r²SCAN on r²SCAN+rVV10 geometries run on hydroxylated α-Al2O3(0001), with 15.3 bridging OH per nm², adsorbed product of the step O-H* + O-ZnEt* → (O)2Zn* + C2H6 (earlier: ZnEt2 binds at O-H and loses Et as C2H6), coverage 0.73 per nm² (remark: the product may have lower forms) finished: ΔE_vac relative to the adsorbate-free surface = 0.09 eV
r²SCAN+rVV10 run on glassy GeSe2, reaction Se-Se + CH3OH → Se-OCH3 + H-Se of one molecule with one Se-Se bond, at one 2.34 Å bond picked as typical, with the attacked Se bonded to 1 Se and 1 Ge, and the leaving Se to 1 Se and 1 Ge at an angle of 98° to the bond, at the transition state (remark: a learned potential made the glass; other bonds change too) finished: Bader charge on Se at the site of attack = 0.15 e, partial charge (Bader) on the leaving Se = -0.50 e, Bader charge q of the O from the incoming molecule = -1.04 e, q_Bader(transferred H) = 0.36 e
RPBE//r²SCAN+rVV10 run on initially unpassivated, dimerized germanium (100) in the buckled p(2×2) structure, after adsorbing 7.8 iodine atoms per nm², reaction HI(g) → I(surface) + 1/2 H2(g), periodic surface cell, 1.28 nm² in area (remark: r2SCAN+rVV10 missed its lab check on metals; a rebuilt layer, which a real surface needn't reach) finished: average reaction energy from zero to this coverage = -0.69 eV
harmonic transition-state theory on optB88-vdW//rev-vdW-DF2 run on reaction MoHCp(CO)3* → MoH(CO)3* + (Cp)* on Mo(110) precovered with 11.4 O per nm², slab area 1.75 × 10⁻¹⁴ cm² per cell (remark: the same calculation in rev-vdW-DF2 missed its lab check on clean surfaces' barriers; the layer has a lower arrangement that the search missed; the barrier may be far too high, as the path may not begin at the reactant's lowest pose; the layer rearranges into a higher form than its reference, and a lower one may exist; DFT didn't follow the whole path; may be too fast, as any rise to the separated fragments isn't counted) finished: log10 of the unblocked reaction probability per gas-surface encounter at 300 °C (no blocking by the layer) = -17.7
DFT (PBEsol) run on bare Si(001)-2×1, band of the Ge-C stretch of CH3 bonded to Ge (mixed with the twist of GeH2 bonded to C and Si; 2 modes per cell) at the reacting site after the step GeH3CH3(g) → GeH2CH3* + H* (at the two atoms of one dimer (bare Si and bare Si)), computational cell 2.4 nm² in area (remark: not checked against measurements; the product may have lower forms) finished: infrared intensity per cell for polarization perpendicular to the surface = 12 km/mol
binary-encounter-Bethe (BEB) theory on G0W0 levels//ωB97X-D3(BJ) run on gaseous TeOF4, name: tetrafluorooxotellurium (remark: not checked against measurements) finished: Maxwellian-averaged ionization rate coefficient at an electron temperature of 2 eV = 3e-17 m³/s, Maxwellian-averaged ionization rate coefficient at an electron temperature of 3 eV = 4.6e-16 m³/s, Maxwellian-averaged ionization rate coefficient at an electron temperature of 5 eV = 5e-15 m³/s, Maxwellian-averaged ionization rate coefficient at an electron temperature of 10 eV = 3.9e-14 m³/s
DFT (PBEsol) run on hydroxylated monoclinic HfO2(001), with 7.6 bridging OH per nm², band of the O-H stretch of hydrogen-bonded OH bonded to two Hf (the highest in wavenumber of 3 such; one mode per cell) at the reacting site before the step O-H* + (O)2HfCl2* → (O)3HfCl* + HCl (earlier: HfCl4 binds at O-H and loses Cl as HCl, then the grafted group loses Cl as HCl to another O-H; one surface proton had also moved), 1.1 nm² cell (remark: not checked against measurements) finished: infrared intensity per cell for polarization perpendicular to the surface = 0.5 km/mol
transition-state theory on r²SCAN+rVV10 run on amorphous Na2Si2O5, reaction Si-O + HF → Si-F + H-O of one molecule with one Si-O bond, at one 1.67 Å bond picked as typical, with the attacked Si bonded to 4 O, and the leaving O to 2 Si at an angle of 128° to the bond (remark: not checked against measurements; a learned potential made the glass; other bonds change too; may be several orders of magnitude too high; the search is unsure in glasses with a metal; the highest of 2 saddles; rough, as the saddle's unstable mode wasn't resolved; no tunnelling or back reaction) finished: reaction rate per bond at 25 °C in equilibrium with a gas reservoir at 1 bar (log10 of the value in s⁻¹) = -15.7
r²SCAN on HSE06 geometries run on zinc-blende SiGe, Si-site Ag (AgSi), an ordered alloy, charge -1, spin 1, about C3v symmetry, nucleus: Ag with 4 Ge at 2.44 to 2.51 Å, part of the defect and with the most spin (remark: the ground state is unsure) finished: site spin magnetisation (Voronoi-cell integration) = 0.277 electrons
r²SCAN+rVV10 run on β-Si3N4(0001) with 6.0 NH2 and 6.0 NH per nm², band of the symmetric Si-N stretch of NH bonded to two Si (mixed with the motion of the slab's own bonds; bend of SiH bonded to two Cl and N; one mode per cell) at the reacting site after the step N-H* + SiHCl3 → N-SiHCl2* + HCl, 1.5 nm² cell (remark: the product may have lower forms; less sure, as it couples to atoms that were held) finished: share of the assigned vibration in the band = 45 %
r²SCAN+rVV10//rev-vdW-DF2 run on reaction CH* → C* + H* on Al-terminated D023-ZrAl3(110) (remark: the same calculation in rev-vdW-DF2 missed its lab check; the surface itself rearranges) finished: activation energy from the adsorbed reactant = 1.88 eV
r²SCAN+rVV10 run on 6-cation-layer (01-11) free-standing slab of La2O3 in the hexagonal P-3m1 phase, indexed on a 3.9 × 3.9 × 6.1 Å cell, 2×1 supercell, 2 extra O per face bound as peroxide, per 55 Å² cell (remark: the same calculation in HSE06 missed its lab check; the k-mesh can miss a band edge) finished: E_vac − E_VBM(bulk) averaged over both surfaces = 6.20 eV
DD-PBE0 on r²SCAN geometries run on amorphous AlN with one added Y atom, ensemble mean over amorphous models, lowest-energy site in each (remark: not checked against measurements; a learned potential made the glass; a charge between them is left out, as it didn't stay on the guest) finished: (+3/+1) level relative to the valence band maximum = 1.92 eV
B2GP-PLYP-D3(BJ)//ωB97X-D3(BJ) run on gas-phase dissociative ionization e⁻ + ScH(OiPr)2 → Sc(OiPr)2 + H⁺ + 2 e⁻ (remark: not checked against measurements) finished: minimum energy thermochemically required for the reaction at 0 K = 16.57 eV
r²SCAN+rVV10 run on α-quartz SiO2(0001) with a geminal silanol density of 9.7 nm⁻², Si atom (bonded to 2 F, and to O of the surface) of intact adsorbed SiF2, surface concentration Γ = 0.70 nm⁻² finished: minimum Si–F bond length = 1.64 Å, longest Si-F bond distance = 1.66 Å, silicon–oxygen bond distance to the surface = 2.04 Å, height above the topmost non-hydrogen atom of the adsorbate-free surface = 1.9 Å
r²SCAN+rVV10//rev-vdW-DF2 run on AlCl on the (001) face of Al/Cu-terminated η2-CuAl in the b < c < a setting (remark: the same calculation in rev-vdW-DF2 missed its lab check) finished: adsorbate binding energy (negative = attractive) = -2.16 eV, formation energy (reference species: Al(s), HCl(g), H2(g)) = -1.39 eV
r2SCAN meta-GGA run on Ta2AlC (P63/mmc), Rh migration by the vacancy mechanism, on Al's site, paired with a vacancy of Al (remark: not checked against measurements; the host rearranges differently round the pair and the lone vacancy) finished: solute–vacancy binding energy (positive = attractive) = -0.14 eV
HSE06 on r²SCAN geometries run on amorphous indium-gallium oxide (1:2 In:Ga), O atom (of a hydroxyl; neighbours Ga at 1.92 Å (which has 4 O), In at 2.13 Å (6 O); H at 0.976 Å; 0.98 Å from the defect) at interstitial H (charge +1; as a hydroxyl; nearest metals Ga at 2.5 Å, In at 2.6 Å, Ga at 2.7 Å, Ga at 2.8 Å and In at 3.2 Å) (remark: such values missed their lab check; a learned potential made the glass) finished: ¹⁷O NMR quadrupolar coupling parameter C_Q = 7.06 MHz, asymmetry parameter η of the electric field gradient tensor = 0.73
HSE06 ΔSCF on r²SCAN+rVV10 geometries run on hydroxylated m-ZrO2(001) at a bridging OH coverage of 7.5 nm⁻², N atom (in C8H26HfN4; bonded to H, 2 C and Hf; donating an H bond to O) of reacted Hf(NMe2)4 (turned into C8H26HfN4 (with H2 from the slab, on O)), surface concentration Γ = 0.93 nm⁻² (remark: not checked against measurements; other products may be lower) finished: N 1s ΔBE (ref.: N bound to 2 C and 1 Hf in gaseous Hf[N(CH3)2]4) = 1.64 eV
HISS run on C (Fd-3m), As–vacancy defect pair (AsC–VC), N↑ − N↓ equivalent to 2 μB at q = +1 and 1 μB at q = 0 (remark: this method missed its lab check) finished: (+1/0) level relative to the valence band maximum = 0.81 eV, (+1/0) level's depth below the conduction band minimum = 5.21 eV
LDA + Kubo-Greenwood on PBEsol geometries run on IrAl (Pm-3m), random substitution of iridium by tungsten, 12% of Ir sites, equivalent to 6.1 per 100 total lattice sites, no thermal vibrations, isotropic average (remark: spin-orbit coupling, which is left out, would probably raise it) finished: residual resistivity ρ0 = 81.7 micro-ohm cm, ratio of residual resistivity ρ0 to defect content = 13 μΩ cm per % of sites
harmonic transition-state theory on RPBE//rev-vdW-DF2 run on the reaction SiH3Cl* → SiH3* + Cl* on Co/Si-terminated CoSi(100) precovered with 3.2 Me-amd per nm², 1.56 nm² cell, Me-amd: N,N'-dimethylacetamidinate (remark: the layer rearranges into a lower form than its reference; the layer has a lower arrangement that the search missed) finished: log10 of the backward rate constant in site⁻¹ s⁻¹ at 300 °C and unit coverages = -0.5
PBEsol + Kubo-Greenwood run on Ni3Al (Pm-3m), atomic site-swapping disorder, LRO parameter S = 0.49 (S = 1 ordered, S = 0 random), ferromagnetic starting moments, static lattice, direction-averaged, two-current model with spin channels in parallel (remark: not checked against measurements; spin mixing could raise it; spin-orbit coupling, which is left out, would probably raise it; any ferromagnetism of this host is weak, and may not be real) finished: residual resistivity ρ0 = 65.9 micro-ohm cm
PBEsol on HSE06 geometries run on Hf0.5Zr0.5O2/SiO2/Si(001), interstitial H (charge -1; 4.4 Å into the amorphous Hf0.5Zr0.5O2 from the SiO2/Hf0.5Zr0.5O2 interface nearest the channel's lower face; nearest its centre are H at 0.0 Å, Hf at 2.0 Å and Hf at 2.1 Å) in a stack (remark: atoms' shifts narrowly missed their lab check; one small model of the interface; includes a wider rearrangement of the stack) finished: defect-induced Zr 3d core-level binding-energy shift without final-state effects, for an individual atom 3.6 Å from the defect centre = -0.05 eV, defect-induced O 1s core-level binding-energy shift without final-state effects, for an individual atom 3.7 Å from the defect centre = -0.07 eV, defect-induced O 1s core-level binding-energy shift without final-state effects, for an individual atom 4.0 Å from the defect centre = -0.07 eV
rev-vdW-DF2 with HSE06 band edges run on ceria (CeO2) (Fm-3m), Ce-site Re (ReCe), each chemical potential set to the energy per atom of the pure element (remark: not checked against measurements) finished: formation energy with the Fermi level at midgap = 6.10 eV, ground-state defect charge for EF − EV = Eg/2 = 3 e
r²SCAN with HSE06 band edges run on Al7BN8 (Cm), interstitial Mn atom (Mn_i), chemically ordered alloy (remark: a lower state may be missing; less sure for a partly filled d or f shell; the host's gap may be too narrow) finished: (+2/+1) level relative to the valence band maximum = 1.76 eV, (+2/+1) level's depth below the conduction band minimum = 3.32 eV, (+1/−1) level relative to the valence band maximum = 3.45 eV, (+1/−1) level's depth below the conduction band minimum = 1.63 eV
r²SCAN molecular dynamics run on MgO(100) surface without adsorbates, one impact of a neutral 15 eV Ar atom, incident along the normal, on a line that passes 1.09 Å from O at the top and 1.11 Å from Mg at the top, slab at 0 K (remark: not checked against measurements; one trajectory, not a mean) finished: exit angle of the scattered Ar from the surface normal = 9 °, angle between the incoming and outgoing velocity vectors of the reflected argon = 171 °
r²SCAN+rVV10 run on a 6-layer stack of BN in Ab Bc Ca Ab Bc Ab stacking, sites lettered from the bottom, anions in capitals finished: lattice constant (fixed at the monolayer value) = 2.498 Å, ΔV (top vacuum − bottom vacuum) = 373.9 mV, perpendicular 2D polarization P⊥ (positive from bottom to top) = 3.311 pC/m
harmonic transition-state theory on optB88-vdW//rev-vdW-DF2 run on reaction Ni(acac)2* → Ni(CH3C(O)CHC(CH2)O)(acac)* + H* on Ni/Si-terminated NiSi(111) precovered with 1.3 acac per nm², 1.54 nm² cell, acac: acetylacetonate (remark: the same calculation in rev-vdW-DF2 missed its lab check on clean surfaces' barriers; may be too fast, as any rise to the separated fragments isn't counted) finished: log10 of the rate constant of the forward reaction in s⁻¹ at 200 °C = 1.5, log10 of the rate constant of the forward reaction in s⁻¹ at 300 °C = 3.5, log10 of the rate constant of the forward reaction in s⁻¹ at 400 °C = 4.8, log10 of the unblocked reaction probability per gas-surface encounter at 300 °C (no blocking by the layer) = 0.0
ωB97M-V/SMD//B3LYP-D4 run on Zn–O scission by OH⁻(aq) in a cluster model of In, Ga, Zn or Sn oxide such as IGZO or ITO (Zn(OH)(H2O)2–OSn(OH)3), hydrolysis reaction, 3 additional explicit waters, etchant concentration 1 mol/L (remark: this method missed its lab check; the metal has fewer neighbors than in many solids, so may react far more easily than its film; the metal may hold too few waters; ωB97M-V's barriers on metals are below measured ones; forms with a further bridge, which can be much lower, were left out) finished: overall free-energy barrier ΔG‡ (25 °C, largest climb from the reactants or any earlier minimum) = 35.4 kJ mol⁻¹, log10 k (Eyring, per bond, k in s⁻¹, 25 °C, 1 M etchant) = 6.6
PBEsol on rescaled r²SCAN geometries run on PtAl2 (Fm-3m), suspended 0.76 nm diameter [110]-oriented nanowire, wire stoichiometry Al7Pt4, 11 atoms in the 1D unit cell (remark: run without spin, though it may be magnetic) finished: DOS at EF = 1.05 states/(eV atom)
HSE06 hybrid DFT run on rutile GeO2 (P42/mnm), Ge-site Os (OsGe), charge +1, spin 3/2, about D2h symmetry, nucleus: O with 2 Ge at 1.90 to 1.95 Å and 1 Os at 1.93 Å, 1.93 Å from the atom with the most spin, mean of 4 alike (remark: the ground state is unsure) finished: ¹⁷O A-tensor eigenvalue of smallest magnitude = 0.02 MHz, ¹⁷O HFC principal value Aii (second largest in magnitude) = 4.91 MHz, principal component of A(¹⁷O) with the largest absolute value = -14.4 MHz, A_iso^core(¹⁷O) = 5.34 MHz